First-principles data

Al1 Fe1 Ga4 (I4/mcm, no. 140) by WC (remark: doubtful: it includes the strain energy of another functional's geometry) -> formation energy per atom -0.15 eV/atom
C11b NbSi₂ by PET-OMat-S (machine-learned potential) -> formation energy per atom -0.42 eV/atom; vs observed: NbSi2 (P6222): formation enthalpy -32.1 kcal/mol, or -0.464 eV/atom (298 K)
Cr1 P1 Te3 (C2/m, no. 12) by r2SCAN (remark: doubtful: it includes the strain energy of another functional's geometry) -> formation energy per atom -0.15 eV/atom
Pt3 V1 Zn2 (P4/mmm, no. 123) by PBEsol -> formation energy per atom -0.57 eV/atom
Ca2 Sr1 Te3 (P3̄m1, no. 164) by WC -> formation energy per atom -1.68 eV/atom
Au2Mg (P63/mmc) by r2SCAN -> formation energy per atom -0.47 eV/atom
Ba1 Ir1 K2 O4 (I4̄m2, no. 119) by r2SCAN -> formation energy per atom -1.78 eV/atom
Ge2 Ni2 Pd1 W1 (P4mm, no. 99) by optB88-vdW (remark: doubtful: it includes the strain energy of another functional's geometry) -> formation energy per atom -0.07 eV/atom
Cd2 Hg1 O3 (C2/m, no. 12) by optB88-vdW (remark: doubtful: it includes the strain energy of another functional's geometry) -> formation energy per atom -1.10 eV/atom
C1 Ge2 Sn7 (Imm2, no. 44) by vdW-DF2 (remark: doubtful: it includes the strain energy of another functional's geometry) -> formation energy per atom 0.45 eV/atom
C₁₄H₁₄Cl₂N₂OZn (P1̄, no. 2) by r2SCAN+D4 (remark: doubtful: it includes the strain energy of another functional's geometry) -> formation energy per atom -0.25 eV/atom
Pu4BiAs3 (Pm-3m) by rVV10 -> formation energy per atom -0.92 eV/atom